First-principles data

rVV10 gives a 2D form of ReS4W [#2] (2 layers thick) a conduction band minimum below the vacuum level of 5.75 eV.
HSE12 gives the (110) surface of B2NP [Pmc21] (7.5 Å film) a conduction band minimum below the vacuum level of 3.63 eV.
SCAN+rVV10 gives a (110) film of RbScO2 (about 10 Å thick (on the ordered crystal's own axes), with Cs for the outermost Rb) a conduction band minimum below the vacuum level of 1.23 eV.
GGA-PBEsol gives a LaO3(001) slab [#63] (film thickness 8.3 Å) a conduction band minimum below the vacuum level of 3.67 eV.
HSE gives the (100) surface of MgZn2WN4 [I-42m] (11.7 Å film) a conduction band minimum below the vacuum level of 5.18 eV.
HSEsol predicts that an I3RbZn(001) slab [#12] (film thickness 11.7 Å) has a conduction band minimum below the vacuum level of 2.26 eV.
HSEsol gives the (010) surface of BaMnF4 [Cmc21] (7.5 Å film) (remark: not the ground state) a conduction band minimum below the vacuum level of 1.55 eV.
HSE12 predicts that a Br2Sr2Te(11-20) slab [#164] (film thickness 9.5 Å) has a conduction band minimum below the vacuum level of 1.91 eV.
HSE predicts that a CsI3Yb(100) slab [#62] (film thickness 8.6 Å) (remark: 4f levels left out) has a conduction band minimum below the vacuum level of 2.18 eV.
GGA-PBEsol predicts that the (11-20) surface of In2Ga2P3As [P3m1] (8.0 Å film) has a conduction band minimum below the vacuum level of 3.82 eV.
PBEsol+D3 predicts that a MgN2Zn2(10-11) slab [#164] (film thickness 5.1 Å) has a conduction band minimum below the vacuum level of 3.26 eV.
WC predicts that a BiScSe3(010) slab [#11] (film thickness 7.9 Å) has a conduction band minimum below the vacuum level of 4.22 eV.
TPSS predicts that a (10-10) film of GaF3 (about 7 Å thick) has a conduction band minimum below the vacuum level of 5.34 eV.
rVV10 predicts that a 2D form of BiScTe3 [#160] (1 layer thick) (remark: doubtful) has a conduction band minimum below the vacuum level of 4.70 eV.
LAK gives the (110) surface of rock-salt ZnO [Fm-3m] (9.1 Å film) a conduction band minimum below the vacuum level of 4.82 eV. In the lab, ZnO (phase not stated) shows an electron affinity of 4.1 eV (from conduction band level relative to vacuum).
HSE gives the Bi_S defect (site 2 of 2) in a sheet of S5SeSn3 (1/20 substitution) (remark: doubtful) a conduction band minimum below the vacuum level of 5.51 eV.